First-principles data

Formula  Symmetry  Case  Functional  Spin population summed over all C atoms [electrons]  Spin population summed over all Si atoms [electrons]  Spin population summed over all Ti atoms [electrons]
4H-SiC  P63mc  Ti on Si's site next to a vacancy of Si, 4H polytype, charge -2, spin 1, on the hexagonal site of Si and the quasi-cubic site of Si, about Cs symmetry  DD-PBE0 on HSE06 geometries  1.90  0.10  0.00